According to SCAN, TiWMo2Si8 [I-4m2] (remark: doubtful: it includes the strain energy of another functional's geometry) has a ΔEf of -0.37 eV/atom.
According to AM05, ordered Ta₀.₇₅Nb₀.₂₅C [#221] has a ΔEf of -0.68 eV/atom.
According to PBE+U, YCo₂NiO₆ [#63] has a ΔEf of -1.70 eV/atom.
At the PBEsol level, CePt₂Si₂ [#129] shows a ΔEf of -1.12 eV/atom.
At the PBE level, Ru₂O₃ [#15] shows a ΔEf of -0.74 eV/atom.
According to SevenNet-0 (machine-learned potential), WAl12 [Im-3] has a ΔEf of -0.12 eV/atom.
In experiments on BaMg2 (P63/mmc), the formation enthalpy is -6.4 kJ/mol (MgZn2 type (C14), 298 K). At the PBE level, BaMg₂ [#194] shows a ΔEf of -0.09 eV/atom.
According to SCAN, WS₃ [#191] (remark: doubtful: it includes the strain energy of another functional's geometry) has a ΔEf of -0.01 eV/atom.
According to WC, CsCoCl₃ [#166] (remark: not the ground state; doubtful: it includes the strain energy of another functional's geometry) has a ΔEf of -1.20 eV/atom.
According to PBE, ErFe₂RhGe₂ [#65] has a ΔEf of -0.47 eV/atom.
At the PBE level, Cd₄Hg₂SSe₅ [#156] shows a ΔEf of -0.49 eV/atom.
At the AM05 level, SnGeSi2O8 [Cmm2] shows a ΔEf of -2.00 eV/atom.
According to PET-MAD-S 1.6 (machine-learned potential), CuGaAsBr [#24] has a ΔEf of -0.31 eV/atom.
According to PBE, W₃Tc [#223] has a ΔEf of 0.05 eV/atom.
According to TPSS, C₂Si₃ [#12] (remark: doubtful: it includes the strain energy of another functional's geometry) has a ΔEf of 0.26 eV/atom.
Experimentally, GeTe (R3m) has a formation enthalpy of -32.64 kJ/mol (298 K). At the r2SCAN level, GeTe [#216] (remark: doubtful: it includes the strain energy of another functional's geometry) shows a ΔEf of 0.28 eV/atom.
According to r2SCAN, ZrSi3O8 [P3m1] (remark: doubtful: it includes the strain energy of another functional's geometry) has a ΔEf of -3.08 eV/atom.
At the r2SCAN level, Li₃BiTe₄ [#121] (remark: doubtful: it includes the strain energy of another functional's geometry) shows a ΔEf of -0.57 eV/atom.
Measurements on ZnAl2O4 (Fd-3m) find a formation enthalpy of -2071 kJ/mol (298 K). At the r2SCAN level, ZnAl₂O₄ spinel [#227] shows a ΔEf of -2.90 eV/atom.
At the SCAN level, LaYAl₂O₆ [#6] (remark: doubtful: it includes the strain energy of another functional's geometry) shows a ΔEf of -3.42 eV/atom.
At the LDA level, Sc₄YN₅ [#12] shows a ΔEf of -2.32 eV/atom.
According to PET-OMAD-S (machine-learned potential), RuCuGa [#107] has a ΔEf of -0.03 eV/atom.
According to PBEsol, ordered PtGe₀.₅Si₀.₅ [#26] has a ΔEf of -0.58 eV/atom.
According to PBEsol, Pd3Sn [Pmmn] has a ΔEf of -0.52 eV/atom.